Computed values

M06 run on Ba2MgSeO6 (space group Fm-3m, #225), on the lattice of Ba2MgTeO6 finished: computed smallest direct gap = 3.252 eV
MACE-MPA-0 (machine-learned potential) run on Sn2Ge2SSe3 (space group R3m, #160) (remark: without LO-TO splitting) finished: highest zone-center phonon frequency = 221 cm-1
hybrid DFT (HSE06) run on In3AlO6 (space group P-6m2, #187), +1.6% uniaxial strain along [11-20] finished: volume = 12.2 Å³/atom
PET-OMAD-S (machine-learned potential) run on indium(III) arsenate (space group I4_1/a, #88) finished: volume = 11.0 Å³/atom
DFT (r2SCAN) run on Cu2HfTe3 (space group P2_1/m, #11) finished: computed band gap = 0.40 eV
BEEF-vdW run on CdNbIr2 (space group P4/mmm, #123) finished: volume = 17.0 Å³/atom
r2SCAN+SOC run on In2PBi (space group I-42d, #122) finished: volume = 31.5 Å³/atom
HISS+SOC run on Ta4Cr3 (space group P6/mmm, #191), +1.2% uniaxial strain along [0001] finished: computed band gap = 0.00 eV
DFT (r2SCAN) run on PbSn4SeTe4 (space group I4mm, #107), +3% biaxial strain in the (100) plane finished: energy relative to the unstrained cell = 9.514 meV/atom, mean in-plane stress, positive in tension = 1.509 GPa
PET-OMAD-S (machine-learned potential) run on Mg2CdZnSe4 (space group I-42m, #121) finished: formation energy = -0.91 eV/atom
DFT (r2SCAN) run on CaPtIn2 (space group Cmcm, #63) finished: volume = 22.7 Å³/atom
PET-OMat-S (machine-learned potential) run on Nb3MoRu2 (space group P4/mmm, #123) finished: elastic constant C44 = 65.84 GPa, Poisson's ratio (Hill average) = 0.353, longitudinal speed of sound in a polycrystal = 5.676 km/s, transverse speed of sound in a polycrystal = 2.706 km/s, elastic Debye temperature = 356.7 K
WC run on GaBP2 (space group P-4m2), +2.4% biaxial strain in the (110) plane finished: energy relative to the unstrained cell = 11.67 meV/atom, mean in-plane stress, positive in tension = 4.844 GPa
DFT (r2SCAN) run on KB2NbO6 (space group R-3, #148) finished: volume = 12.5 Å³/atom
hybrid DFT (HSE06) run on HfAsP (space group P4/nmm, #129) finished: volume = 17.3 Å³/atom
DFT-PBEsol run on LiO (space group P-6m2), +4.5% shear strain between [0001] and [11-20] finished: energy relative to the unstrained cell = 0.580 meV/atom, shear stress = 0.502 GPa
DFT-PBEsol run on AlIn5SbAs5 (space group P1) finished: bulk modulus = 50 GPa
Stillinger-Weber (force field) run on Zn2SeS (space group P-4m2) finished: energy of mixing from ZnS and ZnSe in the F-43m structure = 10.14 meV/atom
PBEsol+DMFT run on NbPt2 (space group Fd-3m, #227), on the lattice of NbCo2 finished: computed band gap = 0.00 eV
r2SCAN+D3(BJ) run on Sr2GeSiN4 (space group I-4), on the lattice of Ca2GeSiN4 (remark: without LO-TO splitting) finished: highest zone-center phonon frequency = 963 cm-1
r2SCAN+D3(BJ)-ATM run on Mg2CdHgZnS5 (space group Cm, #8) (remark: doubtful: it includes the strain energy of another functional's geometry) finished: formation energy = -1.10 eV/atom
RS-DDH run on magnesium orthogermanate (space group I-42d, #122) finished: computed band gap = 6.78 eV; vs experiment: Mg2GeO4 (spinel, Fd-3m): optical gap = 5.1 eV (film, spectroscopic ellipsometry)
OFR2 run on Ga2AlSb3 (space group I-4m2, #119), +2.4% uniaxial strain along [100] finished: computed band gap = 0.47 eV
rVV10 run on Mg4IrAgSn2 (space group P-6m2, #187) finished: density of states within about 0.2 eV of the Fermi level = 0.303 states/eV per atom